First-principles data

compound, system, theory, remark, result
the aqueous cleavage of the Si-N bond of Si(NH2)3-N(CH3)SiH3 (a cluster model of SiCN) by HF2⁻, "3 further explicit waters, etchant at 1 mol/L, associative path", ωB97M-V/C-PCM//B3LYP-D4, "this method missed its lab check; in ωB97M-V/SMD it lies below a neighboring minimum, so is no barrier from that side", "ΔG of TS2 vs. separated reactants (H transfer, 25 °C) 58.2 kJ/mol; TS3 free energy referenced to the free reactants (H transfer, 25 °C) 58.9 kJ/mol"
aqueous HF/acetic acid etch step that breaks the Si-O bond of the SiO2 model cluster Si(OH)3-OSiH3, "associative reaction path, 1 M etchant as a preformed complex, 3 added explicit waters", LC-ωPBE-D3(BJ)/SMD//B3LYP-D4, "this method missed its lab check; in ωB97M-V/SMD it lies below a neighboring minimum, so is no barrier from that side", "ΔG of TS2 vs. separated reactants (H transfer, 25 °C) 31.0 kJ/mol; ΔG(TS4) vs. separated reactants (Si–O cleavage, 25 °C) 46.1 kJ/mol"
the aqueous cleavage of the Si-O bond of Si(OH)2-O in the ring Si(OH)2O(SiH2O)2 (a cluster model of strained SiO2) by HF, "3 further explicit waters, etchant at 1 mol/L, associative path", ωB97M-V/C-PCM//B3LYP-D4, "this method missed its lab check; in ωB97M-V/SMD it lies below a neighboring minimum, so is no barrier from that side", Gibbs energy of the Si–O cleavage/H-transfer transition state TS2 at 25 °C relative to the reactants at infinite separation 50.0 kJ/mol
Si–Si bond rupture in aqueous medium with HF2⁻ as the etching species (silicon represented by the cluster Si(SiH3)2(OH)–SiH3), "1 further explicit water, etchant at 1 mol/L, associative path", PBE0-D3(BJ)/SMD//B3LYP-D4, "this method missed its lab check; no saddle was found, so a constrained structure stands in for it; with so few waters the separated reactants lie too high, so the etchant seems too reactive", "ΔG(TS2, Si–Si cleavage) vs. separated reactants at 25 °C 83.1 kJ/mol"
wet chemical oxidation of the Ge-Si bond in SiGe (cluster model Ge(SiH3)3-SiH3) by HO2⁻ in water, "with 3 extra water molecules treated explicitly, 1 mol L⁻¹ etchant, oxidation via a multistep mechanism", r2SCAN-D4/SMD//B3LYP-D4, "this method missed its lab check; no saddle was found, so a constrained structure stands in for it", free energy of the second transition state (Ge–Si bond breaking) relative to the isolated reactants at 25 °C 11.3 kJ/mol
the aqueous cleavage of the Si-Ge bond of Si(OSiH3)2(GeH3)-GeH3 (a cluster model of SiGe under its native oxide) by OH⁻, "3 further explicit waters, etchant at 1 mol/L, associative path", ωB97M-V/C-PCM//B3LYP-D4, "this method missed its lab check; in ωB97M-V/SMD it lies below a neighboring minimum, so is no barrier from that side", free energy of the second transition state (Si–Ge bond breaking) relative to the isolated reactants at 25 °C -11.8 kJ/mol
the aqueous cleavage of the Si-N bond of Si(OSiH3)(NH2)2-NHSiH3 (a cluster model of silicon oxynitride) by water, "3 further explicit waters, in pure water, associative path", ωB97M-V/C-PCM//B3LYP-D4, "this method missed its lab check; in ωB97M-V/SMD it lies below a neighboring minimum, so is no barrier from that side", "ΔG of TS2 vs. separated reactants (H transfer, 25 °C) 46.2 kJ/mol; TS3 free energy referenced to the free reactants (H transfer, 25 °C) 44.2 kJ/mol"
Nb–N bond cleavage in NbO(OH)2-NHNbO(OH)2 (a cluster model of an oxidized niobium nitride surface) by HCl in aqueous solution, "extra explicit H2O: 3, etchant: 1 mol/L, preassociated, pathway: metal binds incoming ligand first", PBE0-D3(BJ)/SMD//B3LYP-D4, "this method missed its lab check; no saddle was found, so a constrained structure stands in for it; includes the metal's uptake of water; the metal may hold too few waters; forms with a further bridge, which can be much lower, were left out", free energy of the second transition state (Nb–N bond breaking) relative to the isolated reactants at 25 °C -43.4 kJ/mol
the aqueous cleavage of the Ga-P bond of Ga(OH)2(H2O)-PH2 (a cluster model of GaP) by OH⁻, "3 further explicit waters, etchant at 1 mol/L, hydrolysis", ωB97M-V/SMD//B3LYP-D4, "this method missed its lab check; in ωB97M-V/SMD it lies below a neighboring minimum, so is no barrier from that side; includes the metal's uptake of water; the metal may hold too few waters", "ΔG of TS2 vs. separated reactants (H transfer, 25 °C) 17.7 kJ/mol"
H2PO4⁻-mediated Si–O bond scission in the SiO2 model cluster Si(OH)2F-OSiH3 in water, "3 additional explicit H₂O, etchant at 1 mol L⁻¹, associative reaction path", PBE0-D3(BJ)/SMD//B3LYP-D4, "this method missed its lab check; in ωB97M-V/SMD it lies below a neighboring minimum, so is no barrier from that side", "ΔG of TS2 vs. separated reactants (H transfer, 25 °C) 35.7 kJ/mol"
aqueous cleavage of the Ge-N bond of Ge(OH)3-NHGeH3 (a cluster model of germanium oxynitride) by acid hydrolysis with H3O⁺, "3 additional explicit H₂O, etchant at 1 mol L⁻¹, associative reaction path", PBE0-D3(BJ)/SMD//B3LYP-D4, "this method missed its lab check; in ωB97M-V/SMD it lies below a neighboring minimum, so is no barrier from that side", "ΔG of TS2 vs. separated reactants (H transfer, 25 °C) -4.4 kJ/mol"
aqueous cleavage of the Si-Si bond of SiH3-SiH3 (a cluster model of silicon) by water, "direct mechanism in pure water, no adduct, 3 extra explicit H2O", LC-ωPBE-D3(BJ)/SMD//B3LYP-D4, "this method missed its lab check; in ωB97M-V/SMD it lies below a neighboring minimum, so is no barrier from that side", "ΔG(TS2, 2 H transfers) vs. separated reactants at 25 °C 118.6 kJ/mol"
Si–O bond cleavage in Si(NH2)(OH)2-OSiH3 (silicon oxynitride cluster model) via acid hydrolysis with H3O⁺ in water, "3 additional explicit H₂O, etchant at 1 mol L⁻¹, associative reaction path", DLPNO-CCSD(T)/CBS//B3LYP-D4 plus ωB97M-V/SMD solvation, "this method missed its lab check; in ωB97M-V/SMD it lies below a neighboring minimum, so is no barrier from that side", "ΔG of TS2 vs. separated reactants (H transfer, 25 °C) 5.3 kJ/mol"
the aqueous cleavage of the Si-Sb bond of SiH2(OH)-SbH2 (a cluster model of antimony-doped silicon) by HF2⁻, "3 further explicit waters, etchant at 1 mol/L, associative path", LC-ωPBE-D3(BJ)/SMD//B3LYP-D4, "this method missed its lab check; in ωB97M-V/SMD it lies below a neighboring minimum, so is no barrier from that side", Gibbs energy of the Si–Sb cleavage/H-transfer transition state TS2 at 25 °C relative to the reactants at infinite separation 39.2 kJ/mol
Hf–O bond cleavage in Hf(OH)2F-OHf(OH)3 (a cluster model of HfO2) by H3PO4 in aqueous solution, "3 extra explicit H2O, [etchant] = 1 M, incoming ligand coordinates to the metal first", LC-ωPBE-D3(BJ)/SMD//B3LYP-D4, "this method missed its lab check; in ωB97M-V/SMD it lies below a neighboring minimum, so is no barrier from that side; includes the metal's uptake of water; the metal may hold too few waters; forms with a further bridge, which can be much lower, were left out", "ΔG of TS2 vs. separated reactants (H transfer, 25 °C) -94.7 kJ/mol"
aqueous cleavage of the Si-N bond of Si(NH2)2F-NHSiH3 (a cluster model of silicon nitride) by water (helped by acetic acid), "3 additional explicit H₂O, etchant at 1 mol L⁻¹, associative reaction path", PBE0-D3(BJ)/SMD//B3LYP-D4, "this method missed its lab check; in ωB97M-V/SMD it lies below a neighboring minimum, so is no barrier from that side", "ΔG of TS2 vs. separated reactants (H transfer, 25 °C) -8.5 kJ/mol"
"aqueous acid etch step on an oxidized Ge nitride surface (cluster Ge(OH)3-NH2, Ge-N bond hydrolyzed with H3O⁺)", "3 additional explicit H₂O, etchant at 1 mol L⁻¹, associative reaction path", ωB97M-V/C-PCM//B3LYP-D4, "this method missed its lab check; in ωB97M-V/SMD it lies below a neighboring minimum, so is no barrier from that side", "ΔG of TS2 vs. separated reactants (H transfer, 25 °C) -16.2 kJ/mol"
Si–N bond cleavage in Si(CH3)(NH2)2-NHSiH3 (a cluster model of SiCN) by HF together with H3O⁺ in aqueous solution, "associative reaction path, 1 M etchant as a preformed complex, 3 added explicit waters", r2SCAN-D4/SMD//B3LYP-D4, "this method missed its lab check; in ωB97M-V/SMD it lies below a neighboring minimum, so is no barrier from that side", "ΔG(TS2, 2 H transfers) vs. separated reactants at 25 °C -65.8 kJ/mol; TS3 free energy referenced to the free reactants (H transfer, 25 °C) -61.4 kJ/mol"
Nb–O bond cleavage in NbO(OH)2-ONbO(OH)2 (a cluster model of Nb2O5) by HF in aqueous solution, "3 extra explicit H2O, [etchant] = 1 M, incoming ligand coordinates to the metal first", ωB97M-V/SMD//B3LYP-D4, "this method missed its lab check; no saddle was found, so a constrained structure stands in for it; includes the metal's uptake of water; the metal may hold too few waters; forms with a further bridge, which can be much lower, were left out", free energy of the second transition state (Nb–O bond breaking) relative to the isolated reactants at 25 °C -13.0 kJ/mol
Si–Si bond rupture in aqueous medium with OH⁻ as the etching species (silicon represented by the cluster SiH2(OH)–SiH2SiH3), "3 additional explicit H₂O, etchant at 1 mol L⁻¹, associative reaction path", ωB97M-V/C-PCM//B3LYP-D4, "this method missed its lab check; in ωB97M-V/SMD it lies below a neighboring minimum, so is no barrier from that side", "ΔG(TS2, Si–Si cleavage) vs. separated reactants at 25 °C 3.6 kJ/mol"
hydrolytic Si–O cleavage facilitated by aqueous F⁻ in a SiF3-OSi(OH)3 cluster representing SiO2, "3 additional explicit H₂O, etchant at 1 mol L⁻¹, associative reaction path", PBE0-D3(BJ)/SMD//B3LYP-D4, this method missed its lab check; the vibrations don't confirm a saddle, Gibbs energy of the Si–O cleavage/H-transfer transition state TS2 at 25 °C relative to the reactants at infinite separation 19.5 kJ/mol
Ge-Ge bond breaking by HCl in aqueous germanium etching (cluster model Ge(GeH3)(OH)2-GeH3), "direct mechanism with no adduct intermediate, 3 additional explicit waters, preformed etchant complex at 1 mol/L", ωB97M-V/C-PCM//B3LYP-D4, "this method missed its lab check; in ωB97M-V/SMD it lies below a neighboring minimum, so is no barrier from that side", "ΔG(TS2, 2 H transfers) vs. separated reactants at 25 °C 120.8 kJ/mol"
"aqueous SiH3-NHSiH3 + HF2⁻ reaction (Si–N cleavage, cluster model of hydrogen-rich nitride or polysilazane)", "3 additional explicit H₂O, etchant at 1 mol L⁻¹, associative reaction path", LC-ωPBE-D3(BJ)/SMD//B3LYP-D4, "this method missed its lab check; no saddle was found, so a constrained structure stands in for it", free energy of the second transition state (Si–N bond breaking) relative to the isolated reactants at 25 °C 8.5 kJ/mol
aqueous oxidation of the Si-H bond of Si(OSiH3)(SiH3)(OH)-H (a cluster model of silicon with oxygen) by HO2⁻, "with 3 extra water molecules treated explicitly, 1 mol L⁻¹ etchant, oxidation via a multistep mechanism", ωB97M-V/SMD//B3LYP-D4, "this method missed its lab check; probably too high, as this functional overestimates saddles with a long O-O bond", ΔG(isolated reactants → TS2) at 25 °C (H-O forms while Si-H and O-O break in TS2) 42.9 kJ/mol